Simulation summary

## GaAl$_3$P$_2$As$_2$ [Fmm2]
HSE06@PBE results
computed energy band gap: 1.9 eV

## HfTi4N5 [I4/m], -2.4% uniaxial strain along [100], other dimensions held
PBE results
computed energy band gap: 0.0 eV

## Au2AgSn [P-6m2], +1.6% biaxial strain in the (0001) plane
r2SCAN+rVV10 results
computed energy band gap: 0.0 eV

## Fe-Co-Pt compound Fe$_4$CoPt$_5$ [P4/mmm], [100] axis strained uniaxially by -2.25%
PBEsol results
computed energy band gap: 0.0 eV

## BaZrIn6 [P4/mmm], +2% uniaxial strain along [001]
LDA results
computed energy band gap: 0.0 eV

## RuNi2Ge [Fm-3m], on the lattice of RuNi2Sn
PBEsol results
computed energy band gap: 0.0 eV

## NbS2Cl2 [C2/m], -2.4% uniaxial strain along [100]
r2SCAN+D3(BJ) results
computed energy band gap: 1.7 eV
measured: unstrained NbS2Cl2 (C2/m): band gap 1.89 eV (single crystal, 298 K, indirect, optical absorption)

## ZrPtGe [F-43m]
HSE06 results
computed energy band gap: 1.6 eV

## SnMgSeTe [P4/mmm]
HSE06 results
computed energy band gap: 0.0 eV

## CdPtCl6 [R-3m]
PBE results
computed energy band gap: 1.6 eV

## indium gallium aluminum oxide (InGa$_2$AlO$_6$) [R3]
LDA results
computed energy band gap: 2.3 eV

## Co$_3$Pd$_3$Si$_2$Ge [Pm], under +6.75% shear between [001] and [010]
optB88-vdW results
computed energy band gap: 0.0 eV

## tin silicide (SnSi$_4$) [C2], cell parameters taken from GeSi$_4$
AM05 results
computed energy band gap: 0.3 eV

## Co-Pt-Pd-Ni compound Co$_2$PtPd$_2$Ni$_3$ [Pmm2], under +1.5% shear between [001] and [100]
PBEsol results
computed energy band gap: 0.0 eV

## MoSSe, isolated sheet, -1.5% in-plane uniaxial strain perpendicular to the shortest lattice vector
HSE06@PBE results
computed energy band gap: 2.3 eV

## rhombohedral Sn$_2$K$_2$O$_3$
HSE06@PBE results
computed energy band gap: 1.9 eV